| Crystal | Space group | Method | Remark | Energy of mixing from Al and Ti in the Fm-3m structure [meV/atom] |
|---|---|---|---|---|
| L12 TiAl3 | Pm-3m | DFT (PBE) | doubtful: the cell and its end members may not have kept one structure | -390.5 |